Computed values

Mo2Rh3RuSi2 [I4mm], -1.6% uniaxial strain parallel to [110] by LAK → electronic density of states near the Fermi level (within about 0.2 eV) 0.426 states/eV per atom
ScRh2NiB [P4/mmm], +3% biaxial strain in the (110) plane by TM → electronic density of states near the Fermi level (within about 0.2 eV) 0.070 states/eV per atom, average in-plane stress (tensile positive) 9.796 GPa
Cu3HfS4 [I-42m], lattice fixed to that of TiCu3S4 by HSE → electronic density of states near the Fermi level (within about 0.2 eV) 0.939 states/eV per atom
HfSSc [P4/nmm] by LDA → electronic density of states near the Fermi level (within about 0.2 eV) 0.755 states/eV per atom
CuPdV2 [P4/mmm] by vdW-DF-cx → electronic density of states near the Fermi level (within about 0.2 eV) 1.054 states/eV per atom, ⟨vF⟩ 3.217 10⁵ m/s
CuIr [P4/nmm] by GGA-PBEsol → electronic density of states near the Fermi level (within about 0.2 eV) 0.716 states/eV per atom, ⟨vF⟩ 3.478 10⁵ m/s, polycrystalline shear modulus in the Voigt-Reuss-Hill approximation 116.9 GPa, VRH-averaged elastic modulus E 302.8 GPa, second-order elastic constant C11 441.4 GPa, second-order elastic constant C12 166.4 GPa
Rh3Ru [I4/mmm] by GGA-PBEsol → electronic density of states near the Fermi level (within about 0.2 eV) 1.191 states/eV per atom, ⟨vF⟩ 4.908 10⁵ m/s, polycrystalline shear modulus in the Voigt-Reuss-Hill approximation 192.2 GPa, VRH-averaged elastic modulus E 477.7 GPa, second-order elastic constant C11 500.6 GPa, second-order elastic constant C12 214.5 GPa
Ni3W [P6_3/mmc] by optPBE-vdW → electronic density of states near the Fermi level (within about 0.2 eV) 1.026 states/eV per atom, energy relative to the I4/mmm phase 44.59 meV atom⁻¹
Ir2PtTi3 [P4/mmm], (001) in-plane biaxial strain of -2.4% by HISS+SOC → electronic density of states near the Fermi level (within about 0.2 eV) 0.494 states/eV per atom, strain energy 25.29 meV atom⁻¹, average in-plane stress (tensile positive) -12.24 GPa
C4V3Zr [Pm-3m], lattice fixed to that of TaV3C4 by GGA-PBEsol → electronic density of states near the Fermi level (within about 0.2 eV) 0.515 states/eV per atom
OV2 [P-3m1] by N12 → electronic density of states near the Fermi level (within about 0.2 eV) 0.726 states/eV per atom, ⟨vF⟩ 2.431 10⁵ m/s
Ag3Si [Pmm2] by r²SCAN → electronic density of states near the Fermi level (within about 0.2 eV) 0.268 states/eV per atom, ⟨vF⟩ 10.01 10⁵ m/s